| compound | symmetry | method | result |
|---|---|---|---|
| CdZr3C | Pm-3m | PBEsol | phonon-limited resistivity at 300 K along the best direction 32.77 μΩ cm; ratio of the highest to the lowest resistivity by direction 1.00; phonon-limited resistivity at 77 K by Ziman's formula 5.30 μΩ cm; rise of the phonon-limited resistivity with temperature at 300 K 0.37 % per K; Drude lifetime of the electrons at 300 K 11.0 fs; plasma energy in PBEsol 3.69 eV |
| Ga5OsZr3 | P-62m | PBEsol | phonon-limited resistivity at 300 K along the best direction 43.30 μΩ cm; ratio of the highest to the lowest resistivity by direction 1.19; phonon-limited resistivity at 77 K by Ziman's formula 8.06 μΩ cm; rise of the phonon-limited resistivity with temperature at 300 K 0.358 % per K; Drude lifetime of the electrons at 300 K 12.9 fs; plasma energy in PBEsol 2.79 eV |
| Ti4MgC2S | P-6m2 | r2SCAN | phonon-limited resistivity at 300 K along the best direction 15.18 μΩ cm; ratio of the highest to the lowest resistivity by direction 4.64; phonon-limited resistivity at 77 K by Ziman's formula in r2SCAN 1.71 μΩ cm; rise of the phonon-limited resistivity with temperature at 300 K in r2SCAN 0.42 % per K; Drude lifetime of the electrons at 300 K in r2SCAN 25.6 fs; plasma energy in r2SCAN 3.05 eV |
| CdMg3Sr2 | R-3m | r2SCAN | phonon-limited resistivity at 300 K along the best direction 20.96 μΩ cm |
| AlPtTh | P-62m | PBEsol | phonon-limited resistivity at 300 K along the best direction 31.51 μΩ cm; ratio of the highest to the lowest resistivity by direction 1.72; phonon-limited resistivity at 77 K by Ziman's formula 8.91 μΩ cm; rise of the phonon-limited resistivity with temperature at 300 K 0.35 % per K; Drude lifetime of the electrons at 300 K 15.2 fs; plasma energy in PBEsol 2.72 eV |
| Pd2Ca2Li | Immm | PBEsol | phonon-limited resistivity at 300 K along the best direction 4.52 μΩ cm; ratio of the highest to the lowest resistivity by direction 1.95; phonon-limited resistivity at 77 K by Ziman's formula 1.13 μΩ cm; rise of the phonon-limited resistivity with temperature at 300 K 0.361 % per K; Drude lifetime of the electrons at 300 K 31.5 fs; plasma energy in PBEsol 4.92 eV |
| SnCd2K2As | P4mm | PBEsol | phonon-limited resistivity at 300 K along the best direction 20.06 μΩ cm; ratio of the highest to the lowest resistivity by direction 23.20; phonon-limited resistivity at 77 K by Ziman's formula 6.52 μΩ cm; rise of the phonon-limited resistivity with temperature at 300 K 0.34 % per K; Drude lifetime of the electrons at 300 K 15.2 fs; plasma energy in PBEsol 3.30 eV |
| L21 SnVCo2 | - | PBEsol | phonon-limited resistivity at 300 K along the best direction 115.19 μΩ cm |
| ThCr2Si2-type Ir2YSi2 | - | PBEsol | phonon-limited resistivity at 300 K along the best direction 11.03 μΩ cm; ratio of the highest to the lowest resistivity by direction 2.25; phonon-limited resistivity at 77 K by Ziman's formula 2.52 μΩ cm; rise of the phonon-limited resistivity with temperature at 300 K 0.38 % per K; Drude lifetime of the electrons at 300 K 14.1 fs; plasma energy in PBEsol 4.45 eV |
| TlPd | P6/mmm | PBEsol | phonon-limited resistivity at 300 K along the best direction 6.09 μΩ cm; ratio of the highest to the lowest resistivity by direction 6.06; phonon-limited resistivity at 77 K by Ziman's formula 2.94 μΩ cm; rise of the phonon-limited resistivity with temperature at 300 K 0.34 % per K; Drude lifetime of the electrons at 300 K 12.8 fs; plasma energy in PBEsol 5.28 eV |
| IrLaSb2 | P4/nmm | r2SCAN | phonon-limited resistivity at 300 K along the best direction 29.18 μΩ cm; ratio of the highest to the lowest resistivity by direction 2.12; phonon-limited resistivity at 77 K by Ziman's formula in r2SCAN 6.80 μΩ cm; rise of the phonon-limited resistivity with temperature at 300 K in r2SCAN 0.349 % per K; Drude lifetime of the electrons at 300 K in r2SCAN 9.6 fs; plasma energy in r2SCAN 3.80 eV |
| GaNb2C MAX phase | P63/mmc | PBEsol | phonon-limited resistivity at 300 K along the best direction 16.83 μΩ cm; ratio of the highest to the lowest resistivity by direction 2.47; phonon-limited resistivity at 77 K by Ziman's formula 2.50 μΩ cm; rise of the phonon-limited resistivity with temperature at 300 K 0.40 % per K; Drude lifetime of the electrons at 300 K 11.4 fs; plasma energy in PBEsol 4.52 eV |
| ScBH | R-3m | r2SCAN | phonon-limited resistivity at 300 K along the best direction 16.46 μΩ cm; ratio of the highest to the lowest resistivity by direction 1.07; phonon-limited resistivity at 77 K by Ziman's formula in r2SCAN 0.87 μΩ cm; rise of the phonon-limited resistivity with temperature at 300 K in r2SCAN 0.494 % per K; Drude lifetime of the electrons at 300 K in r2SCAN 14.8 fs; plasma energy in r2SCAN 4.39 eV |
| Zr2B2S | P63/mmc | PBEsol | phonon-limited resistivity at 300 K along the best direction 7.90 μΩ cm; ratio of the highest to the lowest resistivity by direction 2.29; phonon-limited resistivity at 77 K by Ziman's formula 0.63 μΩ cm; rise of the phonon-limited resistivity with temperature at 300 K 0.46 % per K; Drude lifetime of the electrons at 300 K 46.1 fs; plasma energy in PBEsol 3.30 eV |
| MgHfH4 | R-3m | PBEsol | phonon-limited resistivity at 300 K along the best direction 10.45 μΩ cm; ratio of the highest to the lowest resistivity by direction 10.12; phonon-limited resistivity at 77 K by Ziman's formula 2.15 μΩ cm; rise of the phonon-limited resistivity with temperature at 300 K 0.44 % per K; Drude lifetime of the electrons at 300 K 16.3 fs; plasma energy in PBEsol 4.49 eV |
| Ru2BaP2 | I4/mmm | r2SCAN | phonon-limited resistivity at 300 K along the best direction 18.32 μΩ cm; ratio of the highest to the lowest resistivity by direction 1.65; phonon-limited resistivity at 77 K by Ziman's formula in r2SCAN 2.85 μΩ cm; rise of the phonon-limited resistivity with temperature at 300 K in r2SCAN 0.386 % per K; Drude lifetime of the electrons at 300 K in r2SCAN 20.7 fs; plasma energy in r2SCAN 3.35 eV |
| HfGeS | P4/nmm | r2SCAN | phonon-limited resistivity at 300 K along the best direction 14.84 μΩ cm; ratio of the highest to the lowest resistivity by direction 10.77; phonon-limited resistivity at 77 K by Ziman's formula in r2SCAN 2.83 μΩ cm; rise of the phonon-limited resistivity with temperature at 300 K in r2SCAN 0.37 % per K; Drude lifetime of the electrons at 300 K in r2SCAN 24.0 fs; plasma energy in r2SCAN 3.10 eV |
| PdH | Fm-3m | PBEsol | phonon-limited resistivity at 300 K along the best direction 46.28 μΩ cm; ratio of the highest to the lowest resistivity by direction 1.00; phonon-limited resistivity at 77 K by Ziman's formula 5.09 μΩ cm; rise of the phonon-limited resistivity with temperature at 300 K 0.40 % per K; Drude lifetime of the electrons at 300 K 2.3 fs; plasma energy in PBEsol 6.72 eV |
| PtLi2H2 | Immm | PBEsol | phonon-limited resistivity at 300 K along the best direction 3.41 μΩ cm; ratio of the highest to the lowest resistivity by direction 22.82; phonon-limited resistivity at 77 K by Ziman's formula 0.80 μΩ cm; rise of the phonon-limited resistivity with temperature at 300 K 0.462 % per K; Drude lifetime of the electrons at 300 K 45.0 fs; plasma energy in PBEsol 4.27 eV |
| Al3TcTh2 | R-3m | PBEsol | phonon-limited resistivity at 300 K along the best direction 39.70 μΩ cm; ratio of the highest to the lowest resistivity by direction 1.44; phonon-limited resistivity at 77 K by Ziman's formula 9.16 μΩ cm; rise of the phonon-limited resistivity with temperature at 300 K 0.36 % per K; Drude lifetime of the electrons at 300 K 11.7 fs; plasma energy in PBEsol 2.89 eV |
| BaPdBi | P63/mmc | PBEsol | phonon-limited resistivity at 300 K along the best direction 50.37 μΩ cm; ratio of the highest to the lowest resistivity by direction 14.70; phonon-limited resistivity at 77 K by Ziman's formula 17.36 μΩ cm; rise of the phonon-limited resistivity with temperature at 300 K 0.34 % per K; Drude lifetime of the electrons at 300 K 4.3 fs; plasma energy in PBEsol 3.94 eV |
| ZnBePd2 | P4/mmm | PBEsol | phonon-limited resistivity at 300 K along the best direction 3.69 μΩ cm; ratio of the highest to the lowest resistivity by direction 1.55; phonon-limited resistivity at 77 K by Ziman's formula 0.75 μΩ cm; rise of the phonon-limited resistivity with temperature at 300 K 0.38 % per K; Drude lifetime of the electrons at 300 K 19.0 fs; plasma energy in PBEsol 7.30 eV |
| Ga2Sr2S | R-3m | PBEsol | phonon-limited resistivity at 300 K along the best direction 36.17 μΩ cm; ratio of the highest to the lowest resistivity by direction 3.08; phonon-limited resistivity at 77 K by Ziman's formula 8.09 μΩ cm; rise of the phonon-limited resistivity with temperature at 300 K 0.36 % per K; Drude lifetime of the electrons at 300 K 15.0 fs; plasma energy in PBEsol 2.65 eV |
| RuYAsO | P4/nmm | PBEsol | phonon-limited resistivity at 300 K along the best direction 18.91 μΩ cm; ratio of the highest to the lowest resistivity by direction 56.88; phonon-limited resistivity at 77 K by Ziman's formula 4.64 μΩ cm; rise of the phonon-limited resistivity with temperature at 300 K 0.36 % per K; Drude lifetime of the electrons at 300 K 22.3 fs; plasma energy in PBEsol 2.79 eV |
| Zr3O | R-3c | r2SCAN | phonon-limited resistivity at 300 K along the best direction 35.82 μΩ cm |
| Al2GaTi | I4/mmm | PBEsol | phonon-limited resistivity at 300 K along the best direction 9.73 μΩ cm; ratio of the highest to the lowest resistivity by direction 1.15; phonon-limited resistivity at 77 K by Ziman's formula 0.95 μΩ cm; rise of the phonon-limited resistivity with temperature at 300 K 0.40 % per K; Drude lifetime of the electrons at 300 K 24.5 fs; plasma energy in PBEsol 4.43 eV |
| BaNiSn3 | I4mm | PBEsol | phonon-limited resistivity at 300 K along the best direction 17.35 μΩ cm; ratio of the highest to the lowest resistivity by direction 1.44; phonon-limited resistivity at 77 K by Ziman's formula 3.75 μΩ cm; rise of the phonon-limited resistivity with temperature at 300 K 0.348 % per K; Drude lifetime of the electrons at 300 K 14.5 fs; plasma energy in PBEsol 4.19 eV |
| Pd4LiH4 | I4/m | r2SCAN | phonon-limited resistivity at 300 K along the best direction 18.95 μΩ cm |
| Ga2Ni3Ca | P6/mmm | r2SCAN | phonon-limited resistivity at 300 K along the best direction 4.59 μΩ cm; ratio of the highest to the lowest resistivity by direction 7.81; phonon-limited resistivity at 77 K by Ziman's formula in r2SCAN 1.89 μΩ cm; rise of the phonon-limited resistivity with temperature at 300 K in r2SCAN 0.36 % per K; Drude lifetime of the electrons at 300 K in r2SCAN 18.6 fs; plasma energy in r2SCAN 4.90 eV |
| Ga2Y | P6/mmm | r2SCAN | phonon-limited resistivity at 300 K along the best direction 23.10 μΩ cm; ratio of the highest to the lowest resistivity by direction 2.00; phonon-limited resistivity at 77 K by Ziman's formula in r2SCAN 5.55 μΩ cm; rise of the phonon-limited resistivity with temperature at 300 K in r2SCAN 0.35 % per K; Drude lifetime of the electrons at 300 K in r2SCAN 7.7 fs; plasma energy in r2SCAN 4.78 eV |
| ThB2C | Pmma | PBEsol | phonon-limited resistivity at 300 K along the best direction 12.79 μΩ cm; ratio of the highest to the lowest resistivity by direction 1.46; phonon-limited resistivity at 77 K by Ziman's formula 1.14 μΩ cm; rise of the phonon-limited resistivity with temperature at 300 K 0.50 % per K; Drude lifetime of the electrons at 300 K 22.2 fs; plasma energy in PBEsol 3.74 eV |
| Al5CoTi | P4/mmm | PBEsol | phonon-limited resistivity at 300 K along the best direction 10.77 μΩ cm; ratio of the highest to the lowest resistivity by direction 1.47; phonon-limited resistivity at 77 K by Ziman's formula 1.16 μΩ cm; rise of the phonon-limited resistivity with temperature at 300 K 0.40 % per K; Drude lifetime of the electrons at 300 K 19.9 fs; plasma energy in PBEsol 4.52 eV |